Simulation summary

1. monoclinic RbNbOBr4 in C2, Ba substituting for Rb, 1/4 substitution: r²SCAN+D3(BJ) net spin moment of the cell 1 μB, largest spin moment on one atom 0.228 μB
2. orthorhombic Ag2GeSiTe4 in Fmm2, Au substituting for Ge, 1/4 substitution: HSE06 hybrid DFT (remark: doubtful: it includes the strain energy of another functional's geometry) substitution energy -0.03 eV
3. V2MoCr in P4/mmm, (110) surface, 6.3 Å film: SevenNet-0 (machine-learned potential) surface energy 3.02 J/m2
4. orthorhombic intermetallic Fe5Ni6Cu in Cmmm: DFT (PBEsol) longitudinal speed of sound in a polycrystal 6.173 km/s, transverse speed of sound in a polycrystal 3.324 km/s, elastic Debye temperature 500.0 K
5. orthorhombic Cd2HgO3 (cadmium mercury oxide) in Imm2: SevenNet-0 (machine-learned potential) bulk modulus 83 GPa
6. monoclinic CaV2O5 (calcium vanadium oxide) in P21/m, Ba substituting for Ca, 1/4 substitution: HSE06 hybrid DFT (remark: doubtful) computed widest gap near the Fermi level 3.318 eV
7. CoPtNi3Al3 in P4mm, neutral Co vacancy, 32-atom cell, from the pure elements: optB88-vdW (remark: doubtful: it includes the strain energy of another functional's geometry) defect formation energy 0.98 eV
8. (010)-oriented orthorhombic ordered Cd0.8Zn0.2S surface in Imm2, 10.2 Å thick: PBEsol+D3(BJ) ionization energy 5.99 eV
9. (110)-oriented rock-salt lithium iodide surface, 6.3 Å thick: sX-LDA ionization energy 6.15 eV; vs experiment: LiI (Fm-3m): ionisation energy = 7.3 eV (photoemission threshold)
10. rhombohedral InCrO2 (indium chromium oxide) in R-3m, Tl substituting for In, 1/7 substitution: HSE06 hybrid DFT substitution energy 1.05 eV
11. Zr2TiGe2 in P4/mbm, (101) surface, 11.6 Å film: r2SCAN meta-GGA surface energy 2.16 J/m2
12. PdCoO2 delafossite, Ti substituting for Co, 1/7 substitution: DFT-LDA (remark: doubtful) density of states within about 0.4 eV of the Fermi level 0.427 states/eV per atom
13. (010)-oriented orthorhombic intermetallic MnAl2 surface in Fddd, 7.9 Å thick: PBEsol+DMFT computed band gap 0.00 eV
14. fcc Ir in Fm-3m, (311) surface, 3.5 Å film: v2-sregTM density of states within about 0.2 eV of the Fermi level 1.581 states/eV per atom
15. monoclinic HfZr6N7 (hafnium zirconium nitride) in C2/m, neutral vacancy on the Zr sublattice (site 1 of 3), 28 atoms per supercell, pure elements as reference: optB88-vdW (remark: doubtful: it includes the strain energy of another functional's geometry) defect formation energy 2.90 eV
16. tetragonal Ga2S2Se in I41md: PET-OMat-S (machine-learned potential) elastic constant C44 21.01 GPa, Poisson's ratio (Hill average) 0.195, longitudinal speed of sound in a polycrystal 3.761 km/s, transverse speed of sound in a polycrystal 2.316 km/s, elastic Debye temperature 257.0 K
17. tetragonal CaNiN (calcium nickel nitride) in P42/mmc, Cu substituting for Ni, 1/8 substitution: HSE06 hybrid DFT (remark: doubtful: it includes the strain energy of another functional's geometry) substitution energy -2.65 eV
18. rhombohedral Ba2Pt6GaGe (barium platinum gallium germanide) in R-3m, K substituting for Ba, 1/6 substitution: HSE06 hybrid DFT substitution energy 1.89 eV
19. (110)-oriented tetragonal intermetallic NiAu2 surface in I4/mmm, 8.0 Å thick: DFT (PBEsol) mean distance to the nearest neighbour 2.574 Å, distance between the film's outermost nuclei 6.074 Å, shortest distance between two atoms 2.535 Å
20. tetragonal In2GaP3 (indium gallium phosphide) in P-4m2, neutral vacancy on the P sublattice (site 4 of 4), calculated in a cell of 24 atoms: vdW-DF-C09 computed widest gap near the Fermi level 0.356 eV, computed gap between filled and empty levels 0.000 eV
21. (11-20)-oriented trigonal Hf2CN4 surface in P-3m1, 8.8 Å thick: optB88-vdW surface energy 1.65 J/m2
22. trigonal Hf3TiSe4Te4 in P3m1, neutral Ti-on-Te antisite defect (site 2 of 4), calculated in a cell of 36 atoms: r²SCAN+D3(BJ) mean outward shift of the defect site's first shell of neighbours 0.005 Å, largest shift of a host atom 0.135 Å
23. orthorhombic intermetallic V3MnIr4 in Cmmm, Cu substituting for Ir (site 2 of 2), 1/16 substitution: r2SCAN meta-GGA (remark: doubtful) lattice constant a 7.226 Å, lattice constant b 7.796 Å, lattice constant c 3.887 Å, mean distance from the doped site to its 12 nearest neighbours 2.681 Å, change in volume per atom -0.344 %
24. hexagonal Sc3Ga4Ge2 (scandium gallium germanide) in P-62m, (10-10) surface, 5.9 Å thick: r2SCAN meta-GGA mean distance to the nearest neighbour 2.655 Å, distance between the film's outermost nuclei 4.542 Å, shortest distance between two atoms 2.550 Å
25. (11-20)-oriented trigonal Cd3ZnS2Te2 surface in P3m1, 10.7 Å thick: HSE06 hybrid DFT surface energy 0.21 J/m2
26. orthorhombic ZnTe (zinc telluride) in Pmmn: HSEsol computed band gap 1.98 eV; vs experiment: ZnTe (F-43m): band gap = 2.26 eV (298 K)
27. rhombohedral CsRbSn2O3 (cesium rubidium tin oxide) in R-3m, P substituting for O, 1/12 substitution: r2SCAN meta-GGA lattice constant a 6.285 Å, lattice constant c 16.26 Å, mean distance from the doped site to its 2 nearest neighbours 2.480 Å, change in volume per atom 6.229 %
28. (100)-oriented tetragonal intermetallic Ti2Ga5 surface in P4/mbm, 13.6 Å thick: r2SCAN meta-GGA mean distance to the nearest neighbour 2.657 Å, distance between the film's outermost nuclei 12.67 Å, shortest distance between two atoms 2.470 Å
29. tetragonal intermetallic VCuGa2 in P4/mmm, neutral C interstitial, calculated in a cell of 32 atoms: DFT (PBEsol) density of states within about 0.4 eV of the Fermi level 0.512 states/eV per atom
30. (10-10)-oriented trigonal intermetallic Sc3Pd2Cu surface in P-3m1, 11.9 Å thick: HSE12 computed band gap 0.00 eV
31. tetragonal intermetallic Ba2Ag4Sn3Bi in P-4m2, neutral Ag-on-Sn antisite defect (5-fold site), 30 atoms per supercell, pure elements as reference: DFT (PBEsol) defect formation energy 1.11 eV
32. monoclinic MoVSeTe3 in C2/m, ultrathin sheet, thickness of 3 layers: r²SCAN+rVV10 density of states within about 0.2 eV of the Fermi level 0.623 states/eV per atom